Compound; Space group; Method; Heat of formation [eV per atom]
rhombohedral PtRhO2; No. 166; DFT (r2SCAN); -0.7